DFT results

* Sn_4 on Si(111):CH$_3$, one CH$_3$ per outermost Si atom, lowest-energy geometry found, no chemical reaction with the support: PBEsol (remark: the same calculation in r2SCAN+rVV10 missed its lab check) binding energy per atom relative to isolated adatoms (positive = bound) 2.19 eV, dissociation energy into adsorbed 2-atom and 2-atom clusters 4.22 eV
* a 5-atom Re cluster on monolayer MoTe2, lowest form found, unreacted with the surface: rev-vdW-DF2 (remark: the same calculation in r2SCAN+rVV10 missed its lab check; an atom lies within the surface; includes the cost of raising sunken adatoms to the surface; rests on an intact structure that is metastable against reacting with the surface) binding energy per atom relative to isolated adatoms (positive = bound) -0.08 eV, detachment energy of one atom to an isolated adatom 1.14 eV
* Nb_6 cluster on α-cristobalite SiO$_2$(101) with 4.9 single silanols per nm², lowest-energy geometry found, no chemical reaction with the support: r²SCAN+rVV10 (remark: this method missed its lab check; rests on an intact structure that is metastable against reacting with the surface) binding energy per atom relative to isolated adatoms (positive = bound) 3.07 eV, formation energy per atom relative to the bulk metal 2.65 eV, per-atom atomization energy of the supported cluster, to free atoms and the bare surface 4.11 eV, dissociation energy into adsorbed 4-atom and 2-atom clusters 5.06 eV, dissociation energy into adsorbed 3-atom and 3-atom clusters 5.41 eV
* antimony cluster (n = 6) on a bare TaN(100) substrate in the distorted cubic phase, lowest-energy geometry found, no chemical reaction with the support: RPBE (remark: the same calculation in r2SCAN+rVV10 missed its lab check; a cluster reacted with the surface in this method; a soft, vacancy-free slab, unlike the real crystal) binding energy per atom relative to isolated adatoms (positive = bound) 0.49 eV
* Mg_4 on single-layer MoSe$_2$, lowest-energy geometry found, no chemical reaction with the support: PBEsol (remark: the same calculation in r2SCAN+rVV10 missed its lab check; a larger cell may hold a lower, longer shape) binding energy per atom relative to isolated adatoms (positive = bound) 0.38 eV, detachment energy of one atom to an isolated adatom 0.47 eV, formation energy per atom relative to the bulk metal 0.90 eV, per-atom atomization energy of the supported cluster, to free atoms and the bare surface 0.81 eV, dissociation energy into adsorbed 2-atom and 2-atom clusters 0.78 eV
* 6-atom Mg cluster on the β-Si$_3$N$_4$(10$\bar{1}$0) surface terminated by 4.5 NH$_2$ and 4.5 NH per nm², lowest-energy geometry found, no chemical reaction with the support: HSE06+D3(BJ)//r²SCAN+rVV10 (remark: the same calculation in r2SCAN+rVV10 missed its lab check) binding energy per atom relative to isolated adatoms (positive = bound) 0.37 eV, per-atom atomization energy of the supported cluster, to free atoms and the bare surface 0.88 eV, dissociation energy into adsorbed 4-atom and 2-atom clusters 0.60 eV
* 2-atom Sb nanocluster on a bare rutile TiO$_2$(110) support, lowest-energy geometry found, no chemical reaction with the support: r²SCAN+rVV10 (remark: this method missed its lab check; depends on the slab's thickness) binding energy per atom relative to isolated adatoms (positive = bound) 0.67 eV, detachment energy of one atom to an isolated adatom 1.34 eV, per-atom atomization energy of the supported cluster, to free atoms and the bare surface 1.98 eV